AlN (10$\bar{1}$0) surface, bare before adsorption, with 2.2 × 10¹⁴ Cl atoms/cm² adsorbed, reaction HCl(g) → Cl(surface) + 1/2 H2(g), cell area 0.93 nm² by HSE06//r²SCAN+rVV10 (remark: not checked against measurements) -> integral reaction energy at this coverage, averaged from zero coverage -0.65 eV
initially bare InP(110) surface at HBr coverage of 6.1 nm⁻², reaction HBr(g) → HBr(surface, split or whole), cell area 1.47 nm² by r²SCAN+rVV10 (remark: this method missed its lab check on metals; a rebuilt layer, which a real surface needn't reach) -> integral reaction energy at this coverage, averaged from zero coverage -1.51 eV, mean ΔE$_{rxn}$ from 4.1 nm⁻² up to this coverage -0.66 eV
rearranged form of bare β-Ga2O3(010), after replacing 5.1 O per nm² by 2 Cl each, reaction O(surface) + Cl2(g) → 2 Cl(surface) + 1/2 O2(g), 1.37 nm² cell by r²SCAN+rVV10 (remark: not checked against measurements; a rebuilt layer, which a real surface needn't reach) -> integral reaction energy at this coverage, averaged from zero coverage -1.40 eV
Si(100)-p(2×2) + 1.7 Br/nm², adsorbed on the bare buckled-dimer surface, reaction 1/2 Br2(g) → Br(surface), cell area 1.18 nm² by RPBE//r²SCAN+rVV10 (remark: r2SCAN+rVV10 missed its lab check on metals) -> integral reaction energy at this coverage, averaged from zero coverage -2.00 eV
hydroxylated (111) surface of MgO bearing 13.1 bridging OH groups per nm², following replacement of 3.3 of these groups per nm² with chlorine, reaction OH(surface) + HCl(g) → Cl(surface) + H2O(g), cell area 0.92 nm² by HSE06//r²SCAN+rVV10 (remark: not checked against measurements) -> integral reaction energy at this coverage, averaged from zero coverage -0.22 eV, mean ΔE$_{rxn}$ from 1.1 nm⁻² up to this coverage -0.12 eV
clean Al(110) surface after uptake of 1.1 Br atoms/nm², reaction Br(g) → Br(surface), cell area 0.90 nm² by RPBE//r²SCAN+rVV10 (remark: r2SCAN+rVV10 missed its lab check) -> integral reaction energy at this coverage, averaged from zero coverage -2.91 eV
rearranged model of OH-containing a-Al$_2$O$_3$ with HCl adsorbed at an areal density of 7.2 nm⁻², reaction HCl(g) → HCl(surface, split or whole), cell area 1.11 nm² by RPBE//r²SCAN+rVV10 (remark: not checked against measurements; a rebuilt layer, which a real surface needn't reach; one patch of a glass that a learned potential made) -> integral reaction energy at this coverage, averaged from zero coverage -0.35 eV, mean ΔE$_{rxn}$ from 5.4 nm⁻² up to this coverage 0.06 eV
Ru(0001), with a quarter layer of O in hcp hollows (2×2), after adsorbing 7.9 F per nm², reaction F(g) → F(surface), 1.01 nm² cell by RPBE//r²SCAN+rVV10 (remark: r2SCAN+rVV10 missed its lab check) -> integral reaction energy at this coverage, averaged from zero coverage -3.49 eV
clean Ir(111) surface after uptake of 7.9 S atoms/nm², reaction S(g) → S(surface), cell area 0.76 nm² by r²SCAN+rVV10 (remark: this method missed its lab check) -> integral reaction energy at this coverage, averaged from zero coverage -5.02 eV
2×1-reconstructed Si$_{0.5}$Ge$_{0.5}$(100) surface, one H on each dimer atom, after it has adsorbed 1.6 HF per nm², reaction HF(g) → HF(surface, split or whole), cell area 1.23 nm² by HSE06//r²SCAN+rVV10 (remark: r2SCAN+rVV10 missed its lab check on metals; a rebuilt layer, which a real surface needn't reach; one random arrangement of the alloy) -> integral reaction energy at this coverage, averaged from zero coverage -1.04 eV, mean ΔE$_{rxn}$ from 0.8 nm⁻² up to this coverage -1.18 eV
clean Ag(111) surface after uptake of 20.8 Cl atoms/nm², reaction HCl(g) → Cl(surface) + 1/2 H2(g), cell area 0.86 nm² by rev-vdW-DF2//r²SCAN+rVV10 (remark: r2SCAN+rVV10 missed its lab check; a rebuilt layer, which a real surface needn't reach) -> integral reaction energy at this coverage, averaged from zero coverage -0.27 eV
clean Mo(110) surface after uptake of 1.2 N atoms/nm², reaction NH3(g) → N(surface) + 3/2 H2(g), cell area 0.84 nm² by RPBE//r²SCAN+rVV10 (remark: r2SCAN+rVV10 missed its lab check) -> integral reaction energy at this coverage, averaged from zero coverage -0.50 eV
rearranged form of amorphous HfO2 with F, after replacing 5.0 O per nm² by 2 F each, reaction O(surface) + F2(g) → 2 F(surface) + 1/2 O2(g), 1.20 nm² cell by r²SCAN+rVV10 (remark: not checked against measurements; a rebuilt layer, which a real surface needn't reach; one patch of a glass that a learned potential made) -> integral reaction energy at this coverage, averaged from zero coverage -4.72 eV
hydroxylated rutile SnO2(110), with 4.7 terminal OH and 4.7 bridging OH per nm², after replacing 0.8 OH per nm² by F, reaction OH(surface) + HF(g) → F(surface) + H2O(g), cell area 1.29 nm² by HSE06//r²SCAN+rVV10 (remark: not checked against measurements; sensitive to the slab's thickness) -> integral reaction energy at this coverage, averaged from zero coverage -0.25 eV
initially bare a-InGaZnO$_4$ after replacement of 6.0 O/nm² with Cl (2 Cl per O replaced), reaction O(surface) + 2 HCl(g) → 2 Cl(surface) + H2O(g), cell area 1.16 nm² by r²SCAN+rVV10 (remark: not checked against measurements; a rebuilt layer, which a real surface needn't reach; one patch of a glass that a learned potential made) -> integral reaction energy at this coverage, averaged from zero coverage -2.04 eV, mean ΔE$_{rxn}$ from 3.4 nm⁻² up to this coverage -1.33 eV
initially bare Cu(100), after adsorbing 7.9 I per nm², reaction 1/2 I2(g) → I(surface), 1.01 nm² cell by rev-vdW-DF2//r²SCAN+rVV10 (remark: r2SCAN+rVV10 missed its lab check; a rebuilt layer, which a real surface needn't reach) -> integral reaction energy at this coverage, averaged from zero coverage -1.44 eV, mean ΔE$_{rxn}$ from 3.9 nm⁻² up to this coverage -0.93 eV
clean Ni(100) surface after uptake of 16.7 H atoms/nm², reaction H(g) → H(surface), cell area 0.96 nm² by rev-vdW-DF2//r²SCAN+rVV10 (remark: r2SCAN+rVV10 missed its lab check; its electronic state is in doubt) -> integral reaction energy at this coverage, averaged from zero coverage -2.96 eV
α-cristobalite SiO$_2$(101) with 4.9 single silanols per nm², after replacing 2.5 OH per nm² by Cl, reaction OH(surface) + HCl(g) → Cl(surface) + H2O(g), cell area 1.63 nm² by HSE06//r²SCAN+rVV10 (remark: not checked against measurements) -> integral reaction energy at this coverage, averaged from zero coverage 0.18 eV, mean ΔE$_{rxn}$ from 1.2 nm⁻² up to this coverage 0.18 eV
initially bare Ge(100), with buckled dimers (p(2×2)), after adsorbing 1.6 Cl per nm², reaction HCl(g) → Cl(surface) + 1/2 H2(g), 1.28 nm² cell by r²SCAN+rVV10 (remark: this method missed its lab check on metals) -> integral reaction energy at this coverage, averaged from zero coverage -1.31 eV
initially bare bixbyite In2O3(111), after replacing 5.1 O per nm² by S, reaction O(surface) + H2S(g) → S(surface) + H2O(g), cell area 1.78 nm² by (RPA+rSE)@PBEsol//r²SCAN+rVV10 (remark: not checked against measurements) -> integral reaction energy at this coverage, averaged from zero coverage -0.72 eV
initially clean rutile TiO$_2$(110) with 2.6 O atoms per nm² each replaced by 2 Cl atoms, reaction O(surface) + 2 HCl(g) → 2 Cl(surface) + H2O(g), cell area 1.15 nm² by RPBE//r²SCAN+rVV10 (remark: not checked against measurements; a rebuilt layer, which a real surface needn't reach; sensitive to the slab's thickness) -> integral reaction energy at this coverage, averaged from zero coverage -0.26 eV, mean ΔE$_{rxn}$ from 1.7 nm⁻² up to this coverage 0.18 eV
clean Pd(111) surface after uptake of 7.6 H atoms/nm², reaction H(g) → H(surface), cell area 0.79 nm² by r²SCAN+rVV10 (remark: this method missed its lab check; its electronic state is in doubt; r2SCAN+rVV10's magnetism here may be an artefact) -> integral reaction energy at this coverage, averaged from zero coverage -2.95 eV
wurtzite ZnO(0001) slab prefluorinated with 5.6 bridge-site F/nm² and then modified by substituting 2 F for each of 2.8 O/nm², reaction O(surface) + F2(g) → 2 F(surface) + 1/2 O2(g), cell area 1.08 nm² by rev-vdW-DF2//r²SCAN+rVV10 (remark: not checked against measurements; a rebuilt layer, which a real surface needn't reach; the polar slab has an unscreened field) -> integral reaction energy at this coverage, averaged from zero coverage -4.49 eV
O-exchanged, initially bare TiN(100) (8.4 N nm⁻² replaced), reaction N(surface) + 1/2 O2(g) → O(surface) + 1/2 N2(g), cell area 0.71 nm² by RPBE//r²SCAN+rVV10 (remark: not checked against measurements) -> integral reaction energy at this coverage, averaged from zero coverage -1.78 eV
4H-SiC(0001), with one H on each top Si atom, after replacing 12.2 H per nm² by F, reaction H(surface) + HF(g) → F(surface) + H2(g), 0.98 nm² cell by r²SCAN+rVV10 (remark: this method missed its lab check on metals; a rebuilt layer, which a real surface needn't reach; on the hexagonally stacked one of this polytype's two terraces) -> integral reaction energy at this coverage, averaged from zero coverage -1.37 eV, mean ΔE$_{rxn}$ from 9.2 nm⁻² up to this coverage -1.31 eV
rearranged configuration of a-Si$_3$N$_4$ with surface NH$_2$ and NH after HCl adsorption at 3.4 molecules/nm², reaction HCl(g) → HCl(surface, split or whole), cell area 1.16 nm² by r²SCAN+rVV10 (remark: not checked against measurements; a rebuilt layer, which a real surface needn't reach; its edge-sharing tetrahedra may be unusually reactive; one patch of a glass that a learned potential made) -> integral reaction energy at this coverage, averaged from zero coverage -1.69 eV, mean ΔE$_{rxn}$ from 1.7 nm⁻² up to this coverage -1.50 eV
initially bare Pt(111), after adsorbing 11.2 I per nm², reaction HI(g) → I(surface) + 1/2 H2(g), 0.80 nm² cell by RPBE//r²SCAN+rVV10 (remark: r2SCAN+rVV10 missed its lab check; a rebuilt layer, which a real surface needn't reach; r2SCAN+rVV10's magnetism here may be an artefact) -> integral reaction energy at this coverage, averaged from zero coverage -0.37 eV